DFT results

formula	space group	case	theory	remark	result
W$_4$SiSe$_7$	#187	near configuration	rMS-RPBEl	doubtful: it includes the strain energy of another functional's geometry	E$_{int}$ of the pair (< 0 for attraction) -0.763 eV
Rh5Pt3	P4/mmm	(110) surface, 9.6 Å film	DFT (r2SCAN)	-	work function φ 5.4 eV
MnTiO$_4$(001) surface	#13	t$_{film}$ = 7.3 Å	hybrid DFT (HSE06)	not the ground state	surface energy σ 1.4 J/m²
Hf2ZrTiN4	P4/mmm	-	hybrid DFT (HSE06)	-	mean density of states in a window of roughly ±0.4 eV centred on E$_F$ 0.309 states/eV per atom
TlCNS(010) surface	#57	t$_{film}$ = 6.7 Å	DFT (r2SCAN)	-	conduction band minimum below the vacuum level 3.4 eV
AlVO$_4$ (aluminum vanadate)	#12	(001) facet, t$_{film}$ = 12.1 Å	DFT-PBEsol	-	surface energy σ 0.6 J/m²
Ba1 Ni1 O2	-	thin film exposing the (100) face, about 14 Å thick, with Se for the outermost O	HISS	-	largest atomic spin magnetic moment 0.448 μ_B
NiSe (nickel selenide)	#166	Cu$_\text{Ni}$, sublattice concentration 1/14	r2SCAN+D3(BJ)	-	a-axis length 3.674 Å; c lattice constant 18.15 Å; mean dopant–neighbour distance over the 7 closest atoms 2.465 Å; per-atom volume change ΔV/V$_0$ 0.494 %
Pt$_3$YAs	#107	-	DFT-PBEsol	-	elastic constant C$_{33}$ 299.4 GPa; elastic constant C$_{44}$ 52.75 GPa; isotropic Poisson ratio (VRH) 0.359; polycrystalline P-wave velocity 4.202 km/s; polycrystalline shear wave velocity 1.968 km/s; Debye temperature Θ$_D$ from the average sound velocity 252.0 K
NiGa2O4	Imma	P substituting for O (next to 3 Ga and 1 Ni), 1 in 16	DFT-PBEsol	not the ground state	total spin moment per cell 7 μ_B; largest atomic spin magnetic moment 1.566 μ_B
ScAsSe(001) surface	#62	t$_{film}$ = 9.0 Å	hybrid DFT (HSE06)	-	calculated smallest valence-to-conduction band gap at the same k-point 0.798 eV
Si3C2Ge	Cm	-	DFT (r2SCAN)	-	E$_f$ 0.3 eV per atom
CuSbSe	Pnma	-	r2SCAN+D3(BJ)	-	average volume per atom 24 Å³/atom
Cu$_4$Ni$_2$Ca	#139	Au$_\text{Ni}$, sublattice concentration 1/8	hybrid DFT (HSE06)	-	energy of substitution -0.8 eV
Sc3Cu	Immm	(010) surface, 9.5 Å film	vdW-DF2	-	mean density of states in a window of roughly ±0.2 eV centred on E$_F$ 1.940 states/eV per atom
Pt$_4$TiSe$_8$Te$_2$	#156	neutral Te$_\text{Pt}$ (site 3 of 4), 45-atom supercell	r2SCAN+D3(BJ)	doubtful: the average over energy may be far from the value at the Fermi level itself, and can even change the other way	mean density of states in a window of roughly ±0.4 eV centred on E$_F$ 0.377 states/eV per atom
TiHf$_4$C$_2$N$_3$(001) surface	#71	t$_{film}$ = 7.9 Å	DFT (r2SCAN)	-	mean distance to the closest neighbouring atom 2.184 Å; slab thickness between the outermost nuclei 6.253 Å; shortest interatomic distance d$_{min}$ 2.150 Å
PtSi$_2$	#58	-	PET-MAD-S 1.6 (machine-learned potential)	-	E$_f$ -0.5 eV per atom
Ba$_2$SeTe(11$\bar{2}$0) surface	#166	t$_{film}$ = 9.5 Å	PBEsol+D3	-	calculated smallest valence-to-conduction band gap at the same k-point 2.361 eV
Bi$_2$InAu$_3$	#12	Mg$_\text{In}$, sublattice concentration 1/6	PET-MAD-S 1.6 (machine-learned potential)	-	energy of substitution -0.5 eV
PtAu3In2	C2/m	(100) surface, 6.3 Å film	r2SCAN+SOC	-	calculated energy band gap 0.0 eV
ZnPbSe$_2$	#186	-	r2SCAN-L	doubtful: it includes the strain energy of another functional's geometry	E$_f$ -0.6 eV per atom
HfZrCGe	P-6m2	neutral Zr vacancy, 32-atom cell, from the pure elements	hybrid DFT (HSE06)	doubtful: it includes the strain energy of another functional's geometry	ΔE$_f$ 4.8 eV
Fe$_4$ZrSi$_2$(001) surface	#136	t$_{film}$ = 7.3 Å	DFT-PBEsol	-	magnetic moment 0.8 μ_B/atom